Simulation summary

* V_O filled by one H in amorphous In-Al-O, In:Al = 2:1, mean over sites: HSE06 (remark: a learned potential made the glass; not checked against measurements) reaction energy (eV/H) for vacancy filling from gaseous H2, empty q = 0, filled q = +1, Fermi level pinned at the CBM, negative = favorable -0.30 eV, reaction energy (eV/H) for vacancy filling from gaseous H2, empty q = +2, filled q = +1, Fermi level pinned at the CBM, negative = favorable -0.16 eV
* V_O filled by one H in amorphous Ga-Sn-O, Ga:Sn = 1:1, mean over sites: DD-PBE0 (remark: a learned potential made the glass; not checked against measurements) reaction energy (eV/H) for vacancy filling from gaseous H2, empty q = 0, filled q = +1, Fermi level pinned at the CBM, negative = favorable 0.17 eV, reaction energy (eV/H) for vacancy filling from gaseous H2, empty q = +2, filled q = +1, Fermi level pinned at the CBM, negative = favorable -0.92 eV
* V_O filled by one H in amorphous In-Hf-O, In:Hf = 5:1, mean over sites: r2SCAN (remark: a learned potential made the glass; not checked against measurements) reaction energy (eV/H) for vacancy filling from gaseous H2, empty q = 0, filled q = +1, Fermi level pinned at the CBM, negative = favorable -0.46 eV, reaction energy (eV/H) for vacancy filling from gaseous H2, empty q = +2, filled q = +1, Fermi level pinned at the CBM, negative = favorable 0.00 eV